Simulation summary

crystal; space group; case; functional; remark; result
PbCd2ZnSe4(010) surface; Cm; slab thickness = 6.4 Å; DFT-PBEsol; -; CBM depth below vacuum 3.77 eV
Ta2Re3W2; Cm; -; DFT-r2SCAN; -; "density 19.22 g/cm^3; mean nearest-neighbour (NN) spacing 2.718 Å; cell length a 9.528 Å; cell length b 4.453 Å; c-axis lattice parameter 5.274 Å; β (conventional cell) 95.98 °"
BeCdHgS3; P3m1; -; DFT-HSE06; -; calculated Eg^dir 1.870 eV
Mn3Fe5(11-20) surface; R-3m; slab thickness = 6.1 Å; DFT-r2SCAN; doubtful: it includes the strain energy of another functional's geometry; specific surface energy 1.00 J/m2
MgIr2Sn2; Pmmn; neutral V_{Ir} defect (8-fold site), 30-atom simulation cell; DFT-r2SCAN; -; average DOS within approximately ±0.4 eV of the Fermi level 0.349 states/eV per atom
Y4CoPd; C2/c; (110) surface, 12.7 Å film; DFT-HSE06; doubtful: it includes the strain energy of another functional's geometry; specific surface energy 0.86 J/m2
Bi4Te4SeS; P2/m; -; GFN1-xTB (tight binding); doubtful: it relaxed to a cell whose proportions differ from the given one's by over 8%; cell volume per atom 27.8 Å³ per atom
ordered Sr0.5Ca0.5Si2; P-3m1; -; DFT-PBEsol; -; average DOS within approximately ±0.4 eV of the Fermi level 0.222 states/eV per atom
InBiS; C2/m; two-dimensional structure, N = 3 layers; rVV10; -; cleaving energy 0.44 J/m2
Cs2AgCuBr6(100) surface; I4/mmm; slab thickness = 11.1 Å; DFT-PBEsol; -; specific surface energy 0.17 J/m2
CsCl-type LaTl; Pm-3m; -; DFT-HSE06; -; "average DOS within approximately ±0.2 eV of the Fermi level 0.522 states/eV per atom; mean Fermi velocity ⟨vF⟩ 4.277 10⁵ m/s"
Sc4ZrAg3; P4/mmm; Pt_{Ag} defect (14-fold site), on 1 of 12 sublattice sites; DFT-r2SCAN; -; "cell length a 3.318 Å; c-axis lattice parameter 15.08 Å; doped-site bond distance d_avg, averaged over the 14 nearest neighbours 3.105 Å; ΔV/V (per-atom volumes) -0.757 %"
AgBrCl; -; neutral V_{Br} defect in a sheet, 36-atom simulation cell; DFT-r2SCAN; -; vacuum work function 6.79 eV
Hf2Ta3V2C7; R3m; -; DFT-PBEsol; -; "average DOS within approximately ±0.4 eV of the Fermi level 0.352 states/eV per atom; modulus of rigidity (Hill average) 207.5 GPa; Hill-averaged Young's modulus 507.2 GPa; second-order elastic constant C11 566.8 GPa; second-order elastic constant C12 146.5 GPa; second-order elastic constant C13 196.6 GPa"
Al7P3As4; P1; neutral As-on-P antisite (site 3 of 3), 28-atom cell, from the pure elements; SevenNet-0 (machine-learned potential); -; formation energy E_f 0.32 eV
MoRuAl; I4mm; -; DFT-HSE06; -; "average DOS within approximately ±0.2 eV of the Fermi level 0.394 states/eV per atom; mean Fermi velocity ⟨vF⟩ 5.560 10⁵ m/s"